First-principles data

Formula & Symmetry & Theory & Modulus of rigidity (G) [GPa] & Young's modulus of elasticity [GPa] \\
\hline
orthorhombic antimony pentaselenide (Sb2Se5) & #40 & r2SCAN+rVV10 & 7 & 17 \\